Ca₂AgGa (Fm3̄m, #225) by DFT-PBEsol → electron-phonon-coupling-weighted log-average phonon energy 8.6 meV, clean-limit London penetration depth 43 nm, intrinsic coherence length ξ0 1927 nm, product λ⟨ω²⟩ of EPC constant and mean square phonon frequency 65 meV²
Rh3InPbS2 (R-3m) by DFT-PBEsol → electron-phonon-coupling-weighted log-average phonon energy 14.2 meV, product λ⟨ω²⟩ of EPC constant and mean square phonon frequency 102 meV²
NaCu₂P₂ (I4/mmm, #139) by DFT-PBEsol → electron-phonon-coupling-weighted log-average phonon energy 18.8 meV, product λ⟨ω²⟩ of EPC constant and mean square phonon frequency 131 meV²
LiIrBe2 (Fm-3m) by DFT-PBEsol → electron-phonon-coupling-weighted log-average phonon energy 18.6 meV, clean-limit London penetration depth 30 nm, intrinsic coherence length ξ0 1016 nm, product λ⟨ω²⟩ of EPC constant and mean square phonon frequency 528 meV²
ThPb (Fm3̄m, #225) by DFT-PBEsol → electron-phonon-coupling-weighted log-average phonon energy 9.3 meV, product λ⟨ω²⟩ of EPC constant and mean square phonon frequency 12 meV²
1T-palladium diselenide (P3̄m1, #164) by DFT-PBEsol → electron-phonon-coupling-weighted log-average phonon energy 14.0 meV, clean-limit London penetration depth 44 nm, intrinsic coherence length ξ0 2031 nm, product λ⟨ω²⟩ of EPC constant and mean square phonon frequency 117 meV²
Na₂Ag (I4/mcm, #140) by DFT-PBEsol → electron-phonon-coupling-weighted log-average phonon energy 9.0 meV, product λ⟨ω²⟩ of EPC constant and mean square phonon frequency 28 meV²
ThBiSb (P4/nmm, #129) by DFT-PBEsol → electron-phonon-coupling-weighted log-average phonon energy 9.7 meV, product λ⟨ω²⟩ of EPC constant and mean square phonon frequency 33 meV²
PdAu₂ (I4/mmm, #139) by DFT-PBEsol → electron-phonon-coupling-weighted log-average phonon energy 11.0 meV, product λ⟨ω²⟩ of EPC constant and mean square phonon frequency 22 meV²
CaAuCd₂ (Cmcm, #63) by DFT-PBEsol → electron-phonon-coupling-weighted log-average phonon energy 9.3 meV, product λ⟨ω²⟩ of EPC constant and mean square phonon frequency 46 meV²
scandium monosulfide (ScS) (P6₃/mmc, #194) by DFT-PBEsol → electron-phonon-coupling-weighted log-average phonon energy 25.0 meV, product λ⟨ω²⟩ of EPC constant and mean square phonon frequency 258 meV²
Ba₂CuSi (P6₃/mmc, #194) by DFT-PBEsol → electron-phonon-coupling-weighted log-average phonon energy 9.5 meV, clean-limit London penetration depth 97 nm, intrinsic coherence length ξ0 192 nm, relative spread of the superconducting gap Δk across the Fermi surface 124 %, product λ⟨ω²⟩ of EPC constant and mean square phonon frequency 151 meV²
Ti₂Be (I4/mcm, #140) by DFT-PBEsol → electron-phonon-coupling-weighted log-average phonon energy 22.5 meV, clean-limit London penetration depth 95 nm, intrinsic coherence length ξ0 2119 nm, product λ⟨ω²⟩ of EPC constant and mean square phonon frequency 290 meV²
La₇Lu (Fm3̄m, #225) by DFT-PBEsol → electron-phonon-coupling-weighted log-average phonon energy 7.4 meV, clean-limit London penetration depth 91 nm, intrinsic coherence length ξ0 21 nm, relative spread of the superconducting gap Δk across the Fermi surface 18 %, product λ⟨ω²⟩ of EPC constant and mean square phonon frequency 79 meV²
Rh3TlSn2 (P6/mmm) by DFT-PBEsol → electron-phonon-coupling-weighted log-average phonon energy 11.8 meV, product λ⟨ω²⟩ of EPC constant and mean square phonon frequency 58 meV²
PbSnTa₂S₄ (P3̄m1, #164) by DFT-PBEsol → electron-phonon-coupling-weighted log-average phonon energy 10.8 meV